Calculated properties

With rev-vdW-DF2, we obtain for adsorbed Al(CH₃)Br on Al-terminated Al₃Ta(110) a minimum adsorbate–surface Al–Ta distance of 2.69 Å, a shortest adsorbate-surface Al-Al bond length of 2.86 Å, a minimum adsorbate–surface Br–Al distance of 2.58 Å, an Al-Br bond length of the adsorbed species of 2.53 Å, an Al-C bond length of the adsorbed species of 1.97 Å and a C-H bond length of the adsorbed species of 1.10 Å.